Compound  Symmetry  Functional  Result
YB12H12  #15  r²SCAN  nearest-neighbour B–H distance 1.19 Å; nearest-neighbour Y–H distance 2.26 Å
Zr4AlN3  #194  r²SCAN  bare Drude plasma energy 2.58 eV; lowest plasmon excitation energy 15.16 eV; plasmonic quality factor −ε_1/ε_2 at 633 nm 0.19; percentage of solar radiation absorbed by an opaque slab 37 %; luminous transmittance of a 10 nm thick film 20 %; spectral extent of optical hyperbolicity 0.00 eV
Ag2BaGeAs  #107  r²SCAN  average Ba Bader charge 1.31 e; average Ag Bader charge -0.12 e; average Ge Bader charge -0.25 e; average As Bader charge -0.82 e
AlCu2IrSc4  #166  r²SCAN  average imaginary part of the interband relative permittivity (800–2500 nm) 32